cleavage of Si₂H₆* into SiH₃SiH₂* + H* on a NbSi₂(101̄2) slab terminated by Si and pre-covered by 3.9 N(CH₃)₂ per nm², supercell area of 1.53 nm²
functional: optB88-vdW//rev-vdW-DF2
remark: the same calculation in rev-vdW-DF2 missed its lab check on clean surfaces' barriers; the layer rearranges into a higher form than its reference, and a lower one may exist
E_TS relative to the gas-phase reactant: -0.20 eV
ΔE_a,app (covered − clean), with gas-phase reference states: 0.60 eV

the reaction Ti(CH3)Cl3* → TiCl3* + CH3* on Al-terminated Al3Ti(110) precovered with 7.1 CH3 per nm², 1.4 nm² cell
functional: optB88-vdW//rev-vdW-DF2
remark: the same calculation in rev-vdW-DF2 missed its lab check on clean surfaces' barriers; the layer has a lower arrangement that the search missed; the saddle has no imaginary mode on a rigid slab; the program warned about an electronic state; the search may have missed a lower arrangement of the layer; the layer is metastable; a lower path may have been missed
E_TS relative to the gas-phase reactant: 0.88 eV

reaction Ir(acac)(CO)2* → Ir(acac)(CO)* + CO* on Ir(211) precovered with 1.6 acac per nm², 1.82 nm² cell, acac: acetylacetonate
functional: RPBE//rev-vdW-DF2
remark: the layer has a lower arrangement that the search missed; the layer rearranges into a higher form than its reference, and a lower one may exist; the search may have missed a lower arrangement of the layer; the top lies below the separated reactants or products
E_TS relative to the gas-phase reactant: -0.60 eV
ΔE_a,app (covered − clean), with gas-phase reference states: 1.39 eV

reaction AlH3(N(CH3)3)* → AlH2(N(CH3)3)* + H* on Al/Rh-terminated RhAl(110) precovered with 15.8 Al per nm², supercell area of 1.01 nm²
functional: optB88-vdW//rev-vdW-DF2
remark: the same calculation in rev-vdW-DF2 missed its lab check on clean surfaces' barriers; the barrier may be too high, as the path starts above the reactants' lowest state; the surface itself rearranges
E_TS relative to the gas-phase reactant: -0.80 eV
ΔE_a,app (covered − clean), with gas-phase reference states: 2.15 eV

the reaction Rh(C2H4)2(acac)* → Rh(C2H4)2* + acac* on Rh(111) precovered with 10.2 H per nm², 1.57 nm² cell, acac: acetylacetonate
functional: rev-vdW-DF2
remark: this method missed its lab check on clean surfaces' barriers; any barrier to entering the layer is left out
E_TS relative to the gas-phase reactant: -1.61 eV

the reaction H2O2* → OOH* + H* on Mo(110) precovered with 1.1 PhMe per nm², 1.75 nm² cell
functional: r2SCAN+rVV10//rev-vdW-DF2
remark: the same calculation in rev-vdW-DF2 missed its lab check on clean surfaces' barriers; only an estimate, as no saddle converged; a reactant or product has no intact minimum
E_TS relative to the gas-phase reactant: -0.85 eV

splitting of surface-bound HI into hydrogen and iodine adatoms on the (0001) face of ruthenium already carrying 9.8 CO per square nanometer, supercell area of 1.02 nm²
functional: RPBE//rev-vdW-DF2
remark: any barrier to entering the layer is left out; the saddle is mainly another motion than the bond's breaking
E_TS relative to the gas-phase reactant: 0.63 eV

reaction Si2Cl6* → 2 SiCl3* on Ni-terminated δ-Ni2Si(100) (axes b < a < c) precovered with 1.9 PF3 per nm², supercell area of 1.05 nm²
functional: r2SCAN+rVV10//rev-vdW-DF2
remark: the same calculation in rev-vdW-DF2 missed its lab check on clean surfaces' barriers; close to its periodic image, so may depend on the cell's size; any barrier to entering the layer is left out; only an estimate, as no saddle converged
E_TS relative to the gas-phase reactant: -0.80 eV